Calculated properties

With LDA, we obtain for In3AlP3As in P3m1, #156 (+1.5% [0001] uniaxial strain) (remark: doubtful: the gap is so narrow that the bands may be inverted) a mean electron mass of 0.04 electron masses.
Calculations on LiScF4 (lithium scandium tetrafluoride) in R-3m, #166 (+4.5% [0001]/[1-100] shear strain) with LAK (remark: doubtful) yield a mean electron mass of 7.39 electron masses.
Calculations on ZnSiO3 (zinc metasilicate) in R32, #155 ((0001) plane strained biaxially by +2%) with PBE yield a mean electron mass of 0.29 electron masses.
With LDA, we obtain for WMoTe4 in Pmmn, #59 (+0.75% [001] uniaxial strain) (remark: doubtful) a mean electron mass of 0.58 electron masses.
With r2SCAN, we obtain for MgFBr in P63/mmc, #194 (-1.2% [1-100] uniaxial strain) a mean electron mass of 0.39 electron masses.
Calculations on ScBiAl2O6 in P4/mmm, #123 with r2SCAN yield a mean electron mass of 0.64 electron masses.
With GLLB-SC, we obtain for PbZrO2Se in P4mm, #99 ((100) plane strained biaxially by -2%) (remark: doubtful) a mean electron mass of 0.64 electron masses.
Calculations on SnGe2SiO8 in Immm, #71 with PBE+D3 yield a mean electron mass of 0.26 electron masses.